1. tetragonal Mg3Pt4Sn (I4/mmm): DFT (r2SCAN) CIELAB lightness L* 78, a* 4, CIE 1976 b* coordinate 2, chroma (C*ab) 5
2. monoclinic As2GaSc6Se3 (C2/m): DFT (r2SCAN) CIELAB lightness L* 65, a* 3, CIE 1976 b* coordinate 2, chroma (C*ab) 4
3. orthorhombic Cu2SnY2 (Immm): DFT (r2SCAN) CIELAB lightness L* 76, a* 4, CIE 1976 b* coordinate 9, chroma (C*ab) 9
4. hexagonal C2GeMn4Si (P-6m2): DFT (r2SCAN) CIELAB lightness L* 78, a* 4, CIE 1976 b* coordinate 4, chroma (C*ab) 6
5. orthorhombic AgSi2Y (Cmcm): DFT (r2SCAN) CIELAB lightness L* 77, a* 1, CIE 1976 b* coordinate 2, chroma (C*ab) 2
6. monoclinic Ba2Ga6IrRh (C2/m): DFT (r2SCAN) CIELAB lightness L* 78, a* -1, CIE 1976 b* coordinate 0.00, chroma (C*ab) 1
7. tetragonal Mg3Sn4Sr2Zn (P-4m2): DFT (r2SCAN) CIELAB lightness L* 77, a* -3, CIE 1976 b* coordinate -7, chroma (C*ab) 7
8. Y2Ni3Si2 (C2/m): DFT (r2SCAN) CIELAB lightness L* 76, a* 2, CIE 1976 b* coordinate 8, chroma (C*ab) 8